With r2SCAN, we obtain for rhombohedral Ni3CoTe8 (space group R-3m) a bulk modulus B of 40 GPa.
With r2SCAN, we obtain for a (111)-oriented surface of tetragonal Zr2NbSi2 (space group P4/mbm) a surface formation energy of 2.28 J/m².
With r2SCAN, we obtain for a (30-31)-oriented surface of hexagonal Os3Ir (space group P63/mmc) a surface formation energy of 3.55 J/m².
Calculations on Hf2NiAl3 (space group R-3m) with r2SCAN yield a ρ_calc of 8.53 g cm⁻³, a decomposition energy (negative if stable) of 11 meV atom⁻¹, a cohesive energy E_c of 5.28 eV/atom and a total DOS at the Fermi energy of 0.32 per eV per atom.
Calculations on rhombohedral Ca2Lu2O5 (space group R-3m) with HSE06 yield a theoretical energy band gap of 5.12 eV.
With r2SCAN, we obtain for a (0001)-oriented surface of hexagonal Sc3Mo4N8 (space group P63/mmc) a surface formation energy of 2.06 J/m².
With scattering in proportion to the density of states in r2SCAN, we obtain for hexagonal ScAl3C3 (space group P63/mmc) (temperature: 300, doping: 20) a thermopower at 300 K for electron doping of 10²⁰ cm⁻³ in the DOS scattering model of -95 μV/K and a Seebeck coefficient at 300 K and a hole concentration of 10²⁰ cm⁻³ (scattering rate proportional to the DOS) of 43 μV/K.
With r2SCANh, we obtain for orthorhombic K24Ir8O33 (space group Fmm2) a ρ_calc of 4.38 g cm⁻³ and a decomposition energy (negative if stable) of 7 meV atom⁻¹.